First-principles data

- bare W(110), reaction C9H13O3Si* + H2O → SiPh(OMe)3 + OH* at a full inhibitor layer of trimethoxy(phenyl)silane (bound by SiPh(OMe)3 → SiC9H13O3* + ½ H2; 1.3 per nm²), 1.48 nm² cell: r2SCAN+rVV10 (remark: crowded by its periodic images; some of the layer's molecules broke further as it was packed) qB(reacting H, TS) from Bader charge analysis 0.51 e
- model Ru native oxide: disordered RuO2 overlayer on Ru(0001), 3.8 OH per nm², reaction O-H* + MoO2Br2 → O-MoO2Br* + HBr, 1.57 nm² cell: r2SCAN+rVV10 (remark: one patch of a glass that a learned potential made) qB(reacting H, TS) from Bader charge analysis 0.32 e, qB(reacting Mo, TS) from Bader charge analysis 2.53 e, qB(reacting Br, TS) from Bader charge analysis -0.20 e